Task: estimate the HSE06 hybrid DFT result for K4O5Pd2S [Cm].
Answer: mean nearest-neighbour (NN) distance of oxygen for a coordination number of 2 2.102 Å and mean nearest-neighbour (NN) distance of sulfur for a coordination number of 2 2.321 Å

Task: estimate the HSE06 hybrid DFT result for AgCuFr2O3S [Cm].
Answer: mean nearest-neighbour (NN) distance of oxygen for a coordination number of 2 1.922 Å and mean nearest-neighbour (NN) distance of sulfur for a coordination number of 2 2.219 Å